HF-mediated Si–N bond cleavage in the SiF3-NHSiH3 cluster model of SiN_x in water, no further explicit solvent waters, etchant at 1 M, associative pathway | PBE0-D3(BJ)/SMD//B3LYP-D4 (remark: this method missed its lab check) | relative Gibbs energy of the pre-reactive complex (25 °C, separated reactants as zero): 18.9 kJ/mol | free energy of TS1 (Si–F formation with H transfer) relative to the isolated reactants at 25 °C: 79.2 kJ/mol | ΔG of the adduct intermediate with respect to the separate reactants at 25 °C: -49.7 kJ/mol | Gibbs free energy of the product complex relative to the separated reactants at 25 °C: -11.9 kJ/mol
isolated slab of 10 cation layers cut parallel to the (010) plane of β-Ga2O3 (space group C2/m), indexed with a = 12.2 Å, b = 3.0 Å, c = 5.8 Å, coverage of 2 H2O per 69 Å² on each surface | r2SCAN+rVV10 (remark: not checked against measurements; sensitive to the arrangement of H) | effective coordination number CN_eff for cation plane 7, starting from the termination with the higher vacuum level: 4.9 | effective coordination number CN_eff for cation plane 8, starting from the termination with the higher vacuum level: 4.8 | effective coordination number CN_eff for cation plane 9, starting from the termination with the higher vacuum level: 4.9 | effective coordination number CN_eff for cation plane 10, starting from the termination with the higher vacuum level: 3.9
fluorinated monoclinic HfO2(001), with 7.6 bridging F per nm², B atom (bonded to 4 H and B; 2.5 Å above the adsorbate-free surface's top heavy atom) of intact adsorbed B2H6, coverage 0.95 per nm² | r2SCAN ΔSCF on r2SCAN+rVV10 geometries (remark: its lab check passed, but had no case like this; one of several forms of this termination; the surface is metastable, as it has a lower form; at best metastable, as a reacted form is lower) | BE(B 1s) relative to E_vac of the surface prior to adsorption (single-line experimental calibration): 196.10 eV
bare In0.5Ga0.5As (110) substrate, surface In atom (bonded to 3 As, and to O of the adsorbate; 0.5 Å below the adsorbate-free surface's top heavy atom) beside intact adsorbed O2, surface coverage 0.69 nm⁻² | HSE06 ΔSCF on r2SCAN+rVV10 geometries (remark: its lab check passed, but had no case like this; the alloy is an ordered stand-in; its calibration, in a metal, may not carry over; a bond of the surface opens) | BE(In 3d5/2) relative to E_vac of the surface prior to adsorption (single-line experimental calibration): 449.25 eV
bare cubic TaN(100), distorted, O atom (bonded to C; one of 2 alike) of intact adsorbed dicobalt hexacarbonyl tert-butylacetylene, coverage 0.65 per nm² | PBEsol ΔSCF on r2SCAN+rVV10 geometries (remark: its lab check passed, but had no case like this; the thin slab distorts; the surface is metastable, as it has a lower form; a lower magnetic state wasn't used; partly dissociated, with a bond stretched by over 18%; the slab is probably too thin, so it may be 0.4 eV off; a charge-transfer final state, so the main line may lie higher) | O 1s core-level binding energy (CLBE, Fermi-level reference, aligned to one measured peak): 532.66 eV
F-on-S substitutional defect in unsupported monolayer 2H-WS2 subjected to 2% equibiaxial compression | rev-vdW-DF2 (remark: a lower bound, as the guest's own compounds aren't counted; not checked against measurements) | neutral defect formation energy (W-rich, F from F2 gas): -1.42 eV | neutral defect formation energy (S-rich, F from F2 gas): -0.20 eV
B1 magnesium oxide, nearest-neighbor B_Mg–Li_Mg pair, charge -1, spin 1/2, about Cs symmetry, nucleus: Mg with 6 O at 2.04 to 2.14 Å and 1 B at 2.51 Å, 2.51 Å from the atom with the most spin, mean of 2 alike | HSE06 (remark: the isotropic part lacks core polarization) | smallest-magnitude principal value of the ²⁵Mg hyperfine tensor: -3.64 MHz | magnesium-25 hyperfine interaction along the principal axis of second-strongest coupling: -3.71 MHz | ²⁵Mg HFC principal component A_ii (largest in magnitude): -4.10 MHz
Ru(0001) surface with a 1/4 ML p(2×2) oxygen adlayer in hcp hollow sites, N atom (bonded to C and Mo, and to 2 Ru of the surface) of intact adsorbed Mo(NtBu)2(NMe2)2, surface coverage 0.57 nm⁻² | PBEsol ΔSCF on r2SCAN+rVV10 geometries (remark: not checked against measurements) | core-level N 1s binding-energy shift (relative to N bonded to C and Mo in gaseous Mo(NtBu)2(NMe2)2, after adding the adsorbate-free surface's work function): 0.76 eV
surface reaction cyclo[CH2CH2CH2CHCH]* -> cyclo[CH2CH2CHCHCH]* + H* on Si-terminated ZrSi2(021) (cell setting with c < a < b) | harmonic transition-state theory on RPBE//rev-vdW-DF2 | log10 of the forward rate coefficient in s⁻¹ at 200 °C: 0.8 | log10 of the forward rate coefficient in s⁻¹ at 300 °C: 3.0 | log10 of the forward rate coefficient in s⁻¹ at 400 °C: 4.6 | 300 °C reverse rate constant per site at unit coverages, log10(k/s⁻¹): 3.3 | log10 of the reactive sticking probability at 300 °C: -13.1
reaction cyclo[CH(SiCl3)CHCHCHCH]* → (Cp)* + SiCl3* on Si/Ti-terminated Ti5Si3(0001) | optB88-vdW//rev-vdW-DF2 (remark: the same calculation in rev-vdW-DF2 missed its lab check; the program warned about an electronic state; only an estimate, as no saddle converged; further bonds break past the saddle) | forward barrier E_a,fwd, referenced to the adsorbed reactant: 0.32 eV | apparent activation energy relative to the gas-phase reactant: -1.86 eV
SiH2Cl2 adsorbed at the bare (100) facet of TiC, intact molecule, surface coverage 0.82 nm^-2 | r2SCAN+rVV10 (remark: at best metastable, as a reacted form is lower in r2SCAN+rVV10) | E_def,surf: 0.20 eV | E(adsorbate in adsorbed geometry) − E(relaxed free adsorbate): 2.54 eV | interaction energy between the distorted adsorbate and distorted surface: -4.21 eV | non-local van der Waals contribution to the adsorption energy: -0.44 eV | change in zero-point vibrational energy on adsorption: 0.03 eV | top harmonic vibrational wavenumber of the adsorbate: 1727 cm⁻¹
O vacancy plus H close to the interface between amorphous Al2O3 and β-phase Ga2O3(-201), depth 3.3 Å in β-Ga2O3 (from interface 1) | TASK (remark: one site in one model; the passivant doesn't stay bonded at the defect; the same calculation in HSE06 missed its lab check) | thermodynamic transition level ε(+3/+1) relative to the β-Ga2O3 VBM: 1.26 eV
subsurface interstitial O under the Si-terminated C49-TiSi2(021) surface, axes a < c < b, the most weakly bound atom of an adsorbed layer of 4.9 O atoms/nm² (4 per cell), with the others left on the surface, most stable site 2.37 to 4.73 Å deep | BEEF-vdW on rescaled rev-vdW-DF2 geometries (remark: the same calculation in rev-vdW-DF2 missed its lab check on pure metals; the real surface would probably be partly covered by its own adatoms) | energy difference ΔE with respect to O at the surface adsorption site: 3.25 eV
Ag(111) (clean surface), ordered monolayer of the phosphonic acid C6H2F5O3P (R-PO(OH)2 → RPO3H* + ½ H2, R = pentafluorophenyl) | BEEF-vdW on rev-vdW-DF2 geometries (remark: this kind of calculation missed its lab check) | packing density with the lowest energy per molecule among 2.78, 3.47 and 3.97: 3.97 molecules/nm²
wurtzite GaN with Be on 12.5% of the cation sites and Si on 12.5% of the cation sites, stress-free, one quasi-random Ga36Be6Si6N48 cell | HSE06 on r2SCAN+rVV10 geometries (remark: this method missed its lab check) | computed energy band gap (counting any defect levels): 3.3 eV
otherwise H-covered Si(110), reaction Si(SiH3)4(g) → Si(SiH3)3* + SiH3* (dissociative adsorption) at two bonded surface atoms (bare Si and bare Si), 1.25 nm² cell | transition-state theory on HSE06-D3(BJ)//r2SCAN+rVV10 (remark: r2SCAN+rVV10 missed its lab check on barriers) | log10 surface reaction rate constant (s⁻¹, from the adsorbed state, 400 °C): 8.2 | log10 surface reaction rate constant (s⁻¹, from the adsorbed state, 600 °C): 9.2 | log10 surface reaction rate constant (s⁻¹, from the adsorbed state, 800 °C): 9.8 | log10 surface reaction rate constant (s⁻¹, from the adsorbed state, 1000 °C): 10.3